Calculated properties

| compound | symmetry | theory | remark | result |
|---|---|---|---|---|
| Bi2ZnPd8 | C2/m, monoclinic | r2SCAN | - | unscreened Drude plasma frequency ħω_p 3.96 eV; unscreened plasma energy (minimum over polarisation directions) 3.61 eV; plasmonic figure of merit −ε′/ε″ at 633 nm 0.32; fraction of incident sunlight absorbed by an opaque specimen 36 %; daylight transmittance of a 10 nm film 24 %; bandwidth of hyperbolic dispersion 0.00 eV |
| Sr3Pt2Ge4 | C2/m | r2SCAN | - | reflectance at a wavelength of 450 nm 42 %; reflectance at a wavelength of 550 nm 44 %; reflectance at a wavelength of 633 nm 48 %; reflectance at a wavelength of 650 nm 49 % |
| Zn3Cu2Zr | P6/mmm, hexagonal | r2SCAN | - | average atomic basin volume of zirconium from Bader analysis 15.9 Å^3; average atomic basin volume of copper from Bader analysis 14.1 Å^3; average atomic basin volume of zinc from Bader analysis 14.3 Å^3 |
| Cs3TeF | Pm-3m, cubic | r²SCAN+rVV10 | - | closest Cs–F contact distance 2.89 angstrom; closest Cs–Te contact distance 4.08 angstrom |
| Al4IrLa | Cmcm, orthorhombic | r2SCAN | - | K_0 90 GPa |
| Pu2N2Te | I4/mmm | r2SCAN | - | reflectance dip wavelength 560 nm; R at the reflectance dip 29 % |
| Ag2Br4Cl | C2/m | r²SCAN+rVV10 | - | fraction of incident sunlight absorbed by an opaque specimen 78 %; daylight transmittance of a 10 nm film 56 %; bandwidth of hyperbolic dispersion 0.00 eV; absorptive part ε_2 of the interband dielectric function averaged from 800 to 2500 nm 4.9 |
| MgCaTe2 | Pmmn, orthorhombic | r²SCAN+rVV10 shifted to the HSE06 gap | - | n(0) 2.60; ion-clamped dielectric constant 6.78; n(589 nm) 2.82; birefringence Δn at long wavelengths 0.015; birefringence Δn at 589 nm 0.031; direct absorption onset at α = 1 μm⁻¹ 3.22 eV |
| CrF5 (chromium pentafluoride) | Pnma, orthorhombic | r²SCAN+U+rVV10 | - | effective mass of holes in the a direction 4.4 mₑ |
| In4YLa5 | P4/mmm, tetragonal | r2SCAN | - | volume dependence of the magnetic moment, ∂ln m/∂ln V 0.12; hydrostatic bulk modulus 45.7 GPa |
| SnZnRhNi | F-43m, cubic | r2SCAN | - | number of electrons in occupied 5s states per Sn atom 1.4; occupied Sn 5s band center relative to the Fermi level -8.92 eV; number of electrons in occupied 5p states per Sn atom 3.1; occupied Sn 5p band center relative to the Fermi level -4.48 eV |
| double perovskite OsNd2LiO6 | - | r2SCAN | 4f levels left out; 4f moments left out | slope of E_g versus pressure -17.2 meV/GPa; calculated bandgap volume deformation potential α_V 2.09 eV; calculated rate of change of the minimum vertical gap with the natural logarithm of volume 2.09 eV; volume dependence of the magnetic moment, ∂ln m/∂ln V 0.13; hydrostatic bulk modulus 122 GPa |
| CeAuCd | P-62m | r2SCAN | - | resistivity × MFP, worst axis 21.5 ×10⁻¹⁶ Ω m²; transport spin polarization P_t -12 % |
| CrTbTeO6 | P-31c, trigonal | HSE06 | 4f moments left out | largest sphere-integrated Cr moment magnitude 2.45 μ_B |
| Yb2MgOsO6 | R-3 | r2SCAN | - | average volume per atom 11.6 Å³/atom |
| CsVMoO6 | P3 | r2SCAN | - | closest V–O contact distance 1.72 angstrom; closest Mo–O contact distance 1.78 angstrom; closest Cs–O contact distance 3.02 angstrom |